DFT results

According to HISS, BaCo2Cu (Cm) has a magnetization M of 1.01 μB per atom.
According to LDA, tetragonal BaZn2GeSn (I4mm) has a V/N of 22.2 Å³ per atom.
At the PBEsol level, orthorhombic Hg4S3Te (Pmn2_1) shows a Voigt–Reuss–Hill shear modulus of 14.30 GPa, a VRH Young's modulus of 39.42 GPa, a highest zone-center phonon frequency of the computed cell of 269.3 cm-1, a Poisson's ratio from the Hill-averaged bulk and shear moduli of 0.378, a longitudinal sound velocity v_l (polycrystalline) of 3.066 km s⁻¹ and a polycrystalline transverse sound velocity of 1.357 km s⁻¹.
According to GAM, TiVAl2 (P4/mmm) has a V/N of 14.9 Å³ per atom.
At the r2SCAN level, Sc4HfTiIr6 (C2/m) (+1% biaxial strain in the (100) plane, other dimensions held) shows a density of electronic states g(E) within roughly 0.4 eV on either side of the Fermi level of 0.443 states/eV per atom, a strain energy E_s of 4.353 meV atom⁻¹ and an avg. in-plane stress (+ = tension) of 4.253 GPa.
At the AFQMC level, tetragonal KNaMg2P2 (P4mm) shows a cohesive energy per atom of 2.777 eV per atom.
According to r2SCAN+rVV10, trigonal VInSbF6 (P3) (under biaxial strain of +2% in the (0001) plane) has a V/N of 16.0 Å³ per atom.
At the rVV10 level, monoclinic Re2MoS5Se (Cm) shows an E_form of -0.54 eV per atom.
At the PET-OMat-S (machine-learned potential) level, orthorhombic MoW3 (Immm) (under biaxial strain of +2% in the (010) plane) (remark: without LO-TO splitting) shows an ω_max(Γ) of 233 cm-1.
According to r2SCAN, orthorhombic Co3Al2Ge (Cmmm) has a lowest zone-center optical phonon frequency (negative if imaginary) of 137.6 cm-1.
According to r2SCAN, HfZrSbN (P-6m2) has a room-temperature resistivity of 30.2 μΩ cm.
According to BEEF-vdW, MnAl (P4/mmm) has a magnetization M of 0.95 μB per atom.
At the HISS level, monoclinic Li2MgSnS4 (P2/m) (keeping the Li2MgSnSe4 lattice) shows a calculated lowest direct bandgap of 2.355 eV.
According to HSE06, hexagonal TaRuCo (P6_3/mmc) (uniaxial strain ε = -3% along [0001]) (remark: without LO-TO splitting) has an ω_max(Γ) of 317 cm-1.
According to PET-OMAD-S (machine-learned potential), Ta2TiSi2C5 (P3m1) (-1.5% biaxial strain in the (11-20) plane) has a lowest zone-center optical phonon frequency (negative if imaginary) of 62.06 cm-1.
At the r2SCAN level, triclinic Ag2Mg2In2TeSe5 (P1) (remark: without LO-TO splitting) shows an ω_max(Γ) of 296 cm-1.